Q: What does DFT (r2SCAN) give for RuZn (space group P4/nmm)?
A: The coherence length without defects in r2SCAN is 3518 nm, the London penetration depth without defects in r2SCAN is 70 nm, the product of λ and the phonons' mean square energy is 145 meV² and the logarithmic mean energy of the phonons that couple in r2SCAN is 10.6 meV.